Computed values

According to r2SCAN, Sr2LaAg2 [P4/mbm, tetragonal] has a Fermi-level density of states of 0.89 per eV per atom.